tetragonal (P42/nmc) phase of Hf₀.₅Zr₀.₅O₂ with cation-site Sc on 6.25% of cation sites and anion-site Cl on 3.12% of anion sites, relaxed lattice parameters and positions (zero stress), one Hf₁₅Zr₁₅Sc₂O₆₂Cl₂ SQS, no configurational averaging; r2SCAN+rVV10 (remark: the tetragonal cell is distorted, and is tetragonal only on average); effective coordination number of Sc 6.2; mean bond length of Sc 2.153 Å; effective coordination number of Hf 6.4; mean bond length of Hf 2.133 Å; effective coordination number of Zr 6.6; mean bond length of Zr 2.146 Å
bare Rh(111), band of the Rh-F stretch of F bonded to Mo and Rh (mixed with the skeletal bend at Mo bonded to five F and three Rh; 2 modes per cell) at the reacting site after the step MoF6 → MoF5* + F*, 1.0 nm² cell; r2SCAN+rVV10 (remark: not checked against measurements; the product may have lower forms); infrared intensity (per cell, field normal to the surface) 13 km/mol
splitting of the silicon model compound SiH(SiH₃)₂-SiH₃ at the Si-Si bond by the F⁻ anion in water, extra explicit waters: 4, etchant: 1 M, mechanism: associative; ωB97M-V/SMD//B3LYP-D4 (remark: this method missed its lab check; no saddle was found, so a constrained structure stands in for it); electronic energy of the second transition state relative to the separated reactants (Si-Si breaks) 50.3 kJ/mol; electronic energy of the third transition state relative to the separated reactants (Si-O forms) 57.3 kJ/mol
4H-SiC (P63mc) with a substitutional V concentration of 1.3×10²¹/cm³ (2.78% of Si lattice sites), ordered array of neutral impurities on quasi-cubic (k) sites, 4 nearest-neighbor C, pure host's r2SCAN lattice, local symmetry C1h, spin-orbit coupling neglected; LAK on r2SCAN geometries (remark: not checked against measurements; another form is close in energy, and other methods may prefer it); calculated mean energy of the second-lowest majority-spin V d level in the gap (above the valence band edge) 2.07 eV; calculated bottom of the second-lowest majority-spin V d level in the gap (above the valence band edge) 1.98 eV; calculated top of the second-lowest majority-spin V d level in the gap (above the valence band edge) 2.11 eV; filling of the second-lowest majority-spin V d level in the gap 0.0 %; share on V of the second-lowest majority-spin V d level in the gap 85 %
O_i close to the Si(001)–HfO₂ boundary, 0.7 Å into the Si from interface 1, the upper (001) face of Si against HfO2, bonded to 2 Hf + 1 Si at charge 0, bonded to 3 Hf at charge -2; HSE06 (remark: one site in one model; its rebonding leaves an atom further out short of a bond; its depth differs with its charge); net spin moment (charge state -1) 1 μB; length of the O atom's shortest bond, to Si (charge state -1) 1.649 Å; intrinsic atomic orbital (IAO) charge of the O atom (charge state -1) -0.90 e; largest Hirshfeld spin of one atom, on Si (charge state -1) 0.46 μB
Si-O bond-breaking step in wet etching of borosilicate glass (cluster model Si(OH)₃-OB(OH)₃⁻) by aqueous H₂F₃⁻, extra explicit waters: 3, etchant: 1 M, mechanism: associative; PBE0-D3(BJ)/SMD//B3LYP-D4 (remark: this method missed its lab check; continuum solvation is poor at so high a charge); Gibbs energy barrier at 25 °C (largest rise from the reactants or any minimum reached first) 53.3 kJ/mol; log10 of the Eyring rate per bond in s⁻¹ (25 °C, 1 mol/L of etchant) 3.5
[MoO₃(C₆H₅O)(OH)]²⁻ anion in water, distorted trigonal bipyramidal, singlet, ligand bound by 1 phenolic O; ligand, in any protonation state: phenolate; B3LYP-D4/C-PCM with no outer waters; bond length from Mo to the ligand's phenolic O 2.232 Å; shortest bond length from Mo to oxo 1.751 Å; longest bond length from Mo to oxo 1.757 Å; bond length from Mo to hydroxide 1.995 Å
(2×2)-O_fcc/Pt(111) at θ_O = 0.25, surface O atom (bonded to Pt, and to C of the adsorbate; 0.9 Å above the adsorbate-free surface's top heavy atom) beside reacted pyridine (split into C5H4N (on O and Pt) and H (on Pt)), adsorbate coverage of 0.94 per nm²; r2SCAN on r2SCAN+rVV10 geometries (remark: other products may be lower); Bader charge of O (ground state) -1.08 e; Bader charge of O (with the core hole, counting its charge) -0.70 e
NH₂(ads) → NH(ads) + H(ads) on Al/Cu-terminated η2-CuAl(001) in the b < c < a axis setting; optB88-vdW//rev-vdW-DF2 (remark: not checked against measurements); reaction energy (each species adsorbed separately) 0.59 eV
reaction Ru(CH2CHCHCH2)(PhEt)(g) + 8 N2O(g) → Ru(s) + PhEt(g) + 4 CO2(g) + 3 H2(g) + 8 N2(g), PhEt: ethylbenzene; RPBE//rev-vdW-DF2 (remark: this method missed its lab check, putting depositions too far uphill); electronic reaction energy -20.11 eV; reaction free energy with each gas at 1 bar (200 °C) -25.71 eV; reaction free energy with each gas at 1 bar (300 °C) -26.69 eV; reaction free energy with each gas at 1 bar (400 °C) -27.70 eV
TiSi (titanium monosilicide) (space group Pnma), antisite disorder, long-range order parameter S = 0.50 (S = 1 fully ordered, S = 0 fully random), ferromagnetic starting moments; PBEsol (remark: the lattice partly rebuilt itself on relaxing; a cell changed shape, which a film might not allow; relaxed without spin); mean size of an atom's magnetic moment 0.00 μB; largest size of an atom's magnetic moment 0.00 μB
amorphous InGaZnO_x (In/Ga/Zn molar ratio 1/4/1), O atom (bonded to 3 Ga and 1 Zn; 3.09 Å from the defect) at an O vacancy holding one H (charge +1; as H on metal; the missing O was bonded to 2 Ga; nearest metals Ga at 1.8 Å, Ga at 2.4 Å, Zn at 2.7 Å, Ga at 2.9 Å and Zn at 3.0 Å); r2SCAN (remark: not checked against measurements; a learned potential made the glass; without the cell's charged background, about 0.2 eV higher per unit of positive charge; with the core hole its sign may differ); initial-state O 1s binding-energy shift (relative to its element's mean in the defect-free film) 0.43 eV; initial-state O 1s binding-energy shift (relative to the same atom without the defect) 0.12 eV
dimerized Si(100) (2×1) fully covered by OH/H pairs, one per dimer, with the OH groups in line along one side of the row, C atom (in C12H31MoN4; bonded to 3 H and C; one of 6 alike) of reacted Mo(NtBu)2(NMe2)2 (turned into C12H31MoN4 (with H from the slab, on O)), adsorbate coverage of 0.42 per nm²; r2SCAN+rVV10 (remark: the surface is metastable, as it has a lower form; other products may be lower); bond length C-H 1.09 Å; bond length C-C 1.53 Å; height above the adsorbate-free surface's top heavy atom 5.6 Å
fluorinated monoclinic ZrO2(-111), with 18.0 F per nm², reaction Zr(NMe2)2* + F* + Ga(NMe2)3(g) → Zr(NMe2)3* + GaF(NMe2)2(g) at a top Zr atom (originally bonded to 6 F; already out on the surface, 6.4 Å from its lattice site), in a rebuilt form of the surface, 1.33 nm² cell; HSE06-D3(BJ)//r2SCAN+rVV10 (remark: not checked against measurements; includes a rearrangement of the surface; the last uptake includes an O atom's return to its site; the surface has many rebuilt forms, and lower ones may exist; the surface is metastable, as it has a lower form); reaction energy of the ligand's uptake 0.61 eV
the gas-phase dissociative electron attachment e⁻ + TiCl4(CO) → TiCl3(CO) + Cl⁻; CCSD(T)//ωB97X-D3(BJ) (remark: not checked against measurements; some of this molecule's thresholds have a large triples correction); thermochemical threshold energy at 0 K -0.08 eV
Cu(111) (clean surface), C atom (in CH2; bonded to 2 H, and to 3 Cu of the surface) of the adsorbed product of the step Me* → CH2* + H* (earlier: Me is adsorbed alone), adsorbate coverage of 1.14 per nm²; PBEsol ΔSCF on r2SCAN+rVV10 geometries (remark: the product may have lower forms); core-level C 1s binding energy (from the Fermi level, calibrated to one measured line) 282.85 eV
gaseous Ge2H4, name: digermene; binary-encounter-Bethe (BEB) theory on G0W0 levels//ωB97X-D3(BJ) (remark: not checked against measurements); total electron-impact ionization cross section at 70 eV 9.70 Å²; total electron-impact ionization cross section at 100 eV 8.72 Å²; total electron-impact ionization cross section at 200 eV 6.19 Å²; total electron-impact ionization cross section at 500 eV 3.33 Å²; total electron-impact ionization cross section at 1000 eV 1.95 Å²
Ag_i point defect near the interface of a-Al₂O₃ on a-InGaZn₄O₇, 0.1 Å into the amorphous InGaZn4O7 from interface 1, bonded to 4 O at charge +3, bonded to 4 O + 1 Zn at charge +1, Fermi level at the VBM of amorphous InGaZn4O7, against fcc Ag; HISS (remark: one site in one model; includes a wider rearrangement of the stack; the defect moves or rebonds away from this site; a hybrid's energy for a metal is a doubtful reference; not checked against measurements); formation energy (charge +1) -0.99 eV
zinc blende ZnSe, substitutional Au on the Zn site (Au_Zn), charge -1, atom: Se with 3 Zn at 2.41 Å and 1 Au at 2.58 Å, 2.6 Å from the defect; r2SCAN; Bader charge of Se (ground state) -0.69 e; change in the Bader charge of Se (from the perfect crystal) 0.11 e
perovskite BaTiO3 with 2 Na for Ba and 2 Ta for Ti in 8 formula units, one quasi-random cell, stress-free, space group Cm, pseudocubic axes a ≤ b ≤ c, single domain at 0 K and fixed strain; r2SCAN+rVV10 with PBEsol's Born charges and ε∞ (remark: this method missed its lab check; seems to include a switch that may be irreversible; the cell is polar, so this may be a frozen ferroelectric's response; its force constants are noisier than usual); polarization induced by 1 MV/cm (along b, in the softer sense) 30.20 μC/cm²; energy density stored at 1 MV/cm (along b, in the softer sense) 7.06 J/cm³
theta-alumina, substitutional Ga on the Al site paired with substitutional Hf on the Al site (Ga_Al–Hf_Al), charge 0, spin 1/2, on the Al site with 4 O at a mean 1.77 Å and the Al site with 6 O at a mean 1.93 Å, about C1 symmetry, nucleus: O with 2 Al at 1.77 to 1.83 Å and 1 Hf at 2.03 Å, 2.03 Å from the atom with the most spin; DD-PBE0 on HSE06 geometries (remark: this charge is never the stable one); isotropic ¹⁷O hyperfine coupling a -27.5 MHz; axial ¹⁷O hyperfine coupling b (A∥ = a + 2b) -7.29 MHz; quadrupole coupling eQVzz/h of ¹⁷O -1.50 MHz; net spin on the atom (in its Voronoi cell) 0.069 electrons
a-Ga-Zn-O (cation ratio Ga:Zn = 2:1), O atom (neighbours Ga at 1.84 Å (which has 4 O), Ga at 1.85 Å (4 O), Ga at 2.10 Å (4 O); 2.41 Å from the defect) at interstitial H (charge -1; as H on metal; nearest metals Ga at 1.6 Å, Zn at 1.8 Å, Ga at 2.9 Å, Ga at 3.2 Å and Zn at 3.2 Å); r2SCAN ΔSCF (remark: not checked against measurements; a learned potential made the glass; usually not the lowest form at this charge; without the cell's charged background, about 0.2 eV higher per unit of positive charge); core-level O 1s binding-energy shift (relative to its element's mean in the defect-free film) -0.26 eV
InAl3P4 (space group P-43m), Re on Al's site, an ordered alloy; DD-RSH-CAM; highest stable charge 2 e; lowest stable charge -1 e
ceria (CeO₂), substitutional Se on the O site (Se_O); DD-RSH-CAM (remark: r2SCAN misplaces the host's 4f levels; an unsure finite-size correction); transition level above valence band (+6/0) 2.59 eV; transition level below conduction band (+6/0) 2.54 eV
interstitial Li in amorphous Ru₅₀Ti₅₀, largest interstitial voids as initial sites, relaxed, arithmetic mean over sites; r2SCAN (remark: a learned potential made the glass); Bader charge of Li (at rest) 0.81 e; Bader volume of Li (at rest) 3.0 Å³; magnetic moment of Li (at rest) 0 μB; distance from Li to its nearest atom (at rest) 2.41 Å
glassy Sc₂O₃, one Ne atom, lowest-energy site in one cell, centered 1.94 Å from the nearest atom of the pristine glass, shortest contact Ne–O 2.42 Å; rev-vdW-DF2 on r2SCAN+rVV10 geometries (remark: not checked against measurements; a learned potential made the glass; bonds of the glass change); solution energy (from the free gas, negative if bound) 0.93 eV
Ge(111) with one H on each top Ge atom, etch step (*Ge)GeI3 + I(g) → *Ge• + GeI4(g) (I• breaking the last Ge-Ge back bond), A = 1.25 nm² per surface cell; HSE06-D3(BJ)//r2SCAN+rVV10 (remark: this method missed its lab check on barriers; a barrierless path may exist; its electronic state is in doubt; other bonds change too; semilocal DFT tends to lower or remove radicals' barriers; without the halogen atom's spin-orbit coupling); transition-state energy (relative to the separated reactants) 0.39 eV
gas-phase CH₃OH oxidative addition at (acac)Ir(COD) forming (acac)IrH(CH₃O)(COD), acac: acetylacetonate, cod: 1,5-cyclooctadiene; transition-state theory with Eckart tunneling on ωB97M-V//ωB97X-D3(BJ) (remark: this method missed its lab check on rates; may be far slower at low pressure); log10 of the reaction probability per collision (100 °C, high-pressure limit) -23.8; log10 of the reaction probability per collision (200 °C, high-pressure limit) -20.0; log10 of the reaction probability per collision (300 °C, high-pressure limit) -17.5; log10 of the reaction probability per collision (400 °C, high-pressure limit) -15.7
amorphous Ga-Zn oxide (Ga:Zn = 1:1), O atom (bonded to 1 Ga and 2 Zn; 3.39 Å from the defect) at interstitial H (charge -1; as a hydroxyl; nearest metals Zn at 2.6 Å, Ga at 2.6 Å, Zn at 2.7 Å, Zn at 2.8 Å and Ga at 2.9 Å); r2SCAN (remark: not checked against measurements; a learned potential made the glass; metals trap two of the electrons; without the cell's charged background, about 0.2 eV higher per unit of positive charge; with the core hole its sign may differ); initial-state O 1s binding-energy shift (relative to its element's mean in the defect-free film) -0.24 eV; initial-state O 1s binding-energy shift (relative to the same atom without the defect) 0.01 eV
a-In-Ga-O (cation ratio In:Ga = 2:1), O atom (bonded to 3 In and 1 Ga; 3.82 Å from the defect) at an O vacancy (charge 0; the missing O was bonded to 1 In and 2 Ga; nearest metals Ga at 1.7 Å, Ga at 2.0 Å, In at 2.4 Å, In at 2.9 Å and Ga at 3.7 Å); HSE06 on r2SCAN geometries (remark: such values missed their lab check; a learned potential made the glass; it may ionize in a larger cell); quadrupole coupling C_Q of ¹⁷O 2.62 MHz
α-Ga₂O₃ (R-3c) with a 6.25% Ti fraction on the Ga sublattice (2.6×10²¹ cm⁻³), periodic charge-neutral dopants, lattice of the undoped crystal from r2SCAN, site point group 1, no spin-orbit coupling; LAK on r2SCAN geometries (remark: not checked against measurements; another form is close in energy, and other methods may prefer it; other states lie between the host-like edges); calculated change in the band gap on doping (between the host-like band edges) 0.258 eV
additional O atom in a-Hf₄₁Si₁₁N₄₈, energetically most favourable site in one cell, with hafnium neighbours 2.04, 2.04 and 2.22 Å away, ZPVE omitted; PBEsol on rescaled r2SCAN geometries (remark: not checked against measurements; a learned potential made the glass); solution energy at the most stable site (per atom, from triplet O2 gas) -5.51 eV